compound, space group, case, theory, remark, result
Fe2Ni3Cu, P4/mmm, -, SevenNet-0 (machine-learned potential), -, shear modulus (Hill average) 39.15 GPa; Young's modulus (Hill average) 107.8 GPa; elastic constant C11 199.5 GPa; elastic constant C12 87.73 GPa; elastic constant C13 134.1 GPa; elastic constant C33 212.9 GPa
NbMnIrAl, F-43m, -, MACE-MPA-0 (machine-learned potential), -, longitudinal speed of sound in a polycrystal 5.104 km/s; transverse speed of sound in a polycrystal 2.572 km/s; elastic Debye temperature 352.3 K
GeS2, I-42d, +1.5% uniaxial strain along [001], DFT-HSE06, -, "calculated smallest direct gap 3.862 eV; energy relative to the unstrained cell 0.331 meV/atom; uniaxial stress, positive in tension 0.298 GPa"
CaAu2GeS2Se2, C2, -, DFT-r2SCAN, -, calculated band gap 1.39 eV
MgTiN2, I-42d, -, DFT-HSE06, -, calculated band gap 3.35 eV
PdNi2Cu2In, P3m1, -, r²SCAN-L, -, formation energy -0.04 eV per atom
CoPt3Al2, P4mm, at the lattice parameters of CoNi3Al2, DFT-r2SCAN, doubtful, spin polarisation near the Fermi level -32.28 %; largest spin moment on one atom 1.151 μB
Pt4CuZn3, I4/mmm, -, DFT-r2SCAN, -, density of states within about 0.2 eV of the Fermi level 0.259 states/eV per atom
Sn4HgSe2Te3, R3m, -, AM05, -, density of states within about 0.2 eV of the Fermi level 0.091 states/eV per atom
SrCu2S2, I4/mmm, -, DFT-PBEsol, -, bulk modulus 81 GPa
Zr3Ti3Sn2Ga, P-62m, -, PET-OMat-S (machine-learned potential), -, lowest optical phonon at the zone centre (negative if imaginary) 104.4 cm⁻¹
PbH3BrClF, Pnma, -, r²SCAN+D3(BJ), -, lattice constant a 10.60 Å; lattice constant b 6.947 Å; lattice constant c 7.989 Å; density 3.890 g/cm³; mean distance to the nearest neighbour 1.929 Å; shortest distance from H to its first shell of neighbours 1.735 Å
B5NPAs3, Imm2, -, DFT-r2SCAN, -, volume 11.6 Å³ per atom
GaSiP, R3m, -, DFT-r2SCAN, -, transverse speed of sound in a polycrystal 4.158 km/s; elastic Debye temperature 502.9 K
GeMo2C2Sn, I-4m2, -, DFT-PBEsol, -, density 6.807 g/cm³; mean distance to the nearest neighbour 2.105 Å; lattice constant a 3.454 Å; lattice constant c 16.66 Å; mean distance from the Mo site to its 2 nearest neighbours 1.977 Å
LiZn2AlSe4, I-4, -, SevenNet-l3i5 (machine-learned potential), -, elastic constant C44 25.58 GPa; Poisson's ratio (Hill average) 0.323; longitudinal speed of sound in a polycrystal 4.132 km/s; transverse speed of sound in a polycrystal 2.114 km/s; elastic Debye temperature 246.5 K